[MACE-MPA-0 (machine-learned potential)] Ge2InSbTe5 [R3m, rhombohedral] (remark: doubtful: it includes the strain energy of another functional's geometry): ΔH_f = -0.17 eV atom⁻¹
[DFT (PBEsol)] ordered MgS0.8Se0.2 [I4/mmm, tetragonal] (remark: doubtful: it includes the strain energy of another functional's geometry): ΔH_f = -1.44 eV atom⁻¹
[DFT-LDA] PbAl2ZrO6 [I-42m, tetragonal] (remark: doubtful: it includes the strain energy of another functional's geometry): ΔH_f = -2.93 eV atom⁻¹
[DFT (PBEsol)] SnWO5 [I4mm, tetragonal]: ΔH_f = -1.75 eV atom⁻¹
[DFT (PBE)] NbW3S7Se [P3m1] (remark: doubtful: it includes the strain energy of another functional's geometry): ΔH_f = -0.85 eV atom⁻¹
[DFT (PBE)] BaCaTiSnO6 [I-4, tetragonal] (remark: doubtful: it includes the strain energy of another functional's geometry): ΔH_f = -2.55 eV atom⁻¹
[PET-MAD-S 1.6 (machine-learned potential)] SnGeSb4Se8 [Cm]: ΔH_f = -0.21 eV atom⁻¹
[DFT (PBEsol)] FeTeSe [Pmn2_1, orthorhombic]: ΔH_f = -0.34 eV atom⁻¹
[DFT (PBEsol)] Cs3MgCl5 [I4/mcm, tetragonal]: ΔH_f = -2.01 eV atom⁻¹
[DFT (PBE)] TaNbRu5Co [Immm, orthorhombic]: ΔH_f = -0.15 eV atom⁻¹
[PET-OMAD-S (machine-learned potential)] In4P2AsSb [Cm, monoclinic]: ΔH_f = -0.15 eV atom⁻¹
[r²SCAN+D3(BJ)] AlPSe4 [I222]: ΔH_f = -0.46 eV atom⁻¹
[r2SCAN meta-GGA] Sn2Si3CGe4 [R3m] (remark: doubtful: it includes the strain energy of another functional's geometry): ΔH_f = 0.41 eV atom⁻¹
[PET-OMat-S (machine-learned potential)] CoCu3Al4 [P3m1, trigonal]: ΔH_f = -0.02 eV atom⁻¹
[DFT (PBE)] TaMo5N6 [P3m1]: ΔH_f = -0.26 eV atom⁻¹
[DFT-LDA] YCoO3 [R-3c, rhombohedral]: ΔH_f = -2.70 eV atom⁻¹
[PET-OMAD-S (machine-learned potential)] Cu3CSe [Pmmm, orthorhombic]: ΔH_f = 0.51 eV atom⁻¹
[DFT (PBE)] HNiS2 [Cmcm] (remark: doubtful: it includes the strain energy of another functional's geometry): ΔH_f = -0.17 eV atom⁻¹
[DFT (PBEsol)] Si5GeN8 [Pm]: ΔH_f = -1.03 eV atom⁻¹
[optB88-vdW] InGaSSe [P3m1, trigonal] (remark: doubtful: it includes the strain energy of another functional's geometry): ΔH_f = -0.60 eV atom⁻¹
[DFT (PBE)] Rb5PI2 [P4/mmm, tetragonal] (remark: doubtful: it includes the strain energy of another functional's geometry): ΔH_f = -0.72 eV atom⁻¹
[DFT (PBEsol)] Ir3Co5Si8 [Cm, monoclinic] (remark: doubtful: it includes the strain energy of another functional's geometry): ΔH_f = -0.65 eV atom⁻¹
[SCAN] Ba3HfSn2O9 [P4/mmm, tetragonal] (remark: doubtful: it includes the strain energy of another functional's geometry): ΔH_f = -2.95 eV atom⁻¹
[DFT (PBEsol)] RbLaSn2S6 [P4/mmm, tetragonal]: ΔH_f = -0.92 eV atom⁻¹
[LAK] Mg3Al2S6 [R3, rhombohedral] (remark: doubtful: it includes the strain energy of another functional's geometry): ΔH_f = -1.51 eV atom⁻¹
[r²SCAN+D3(BJ)] In3GaTe2Se2 [P3m1, trigonal]: ΔH_f = -0.50 eV atom⁻¹
[optB86b-vdW] ScInO3 [C2/m, monoclinic] (remark: doubtful: it includes the strain energy of another functional's geometry): ΔH_f = -2.70 eV atom⁻¹
[MACE-MPA-0+D3(BJ) (machine-learned potential)] ordered Sn0.125Si0.875C [P3m1, trigonal]: ΔH_f = -0.13 eV atom⁻¹
[PET-OMat-S+D3(BJ) (machine-learned potential)] ordered Cd0.5Hg0.5Br2 [P-4m2, tetragonal]: ΔH_f = -0.86 eV atom⁻¹
[DFT (PBEsol)] InBP2 [P-3m1, trigonal]: ΔH_f = 0.27 eV atom⁻¹
[PBE+U] Li3Ho2GdPb3 [Imm2, orthorhombic]: ΔH_f = -0.46 eV atom⁻¹
[PBE+D3(BJ)] TaMoSe4 [P-6m2]: ΔH_f = -0.73 eV atom⁻¹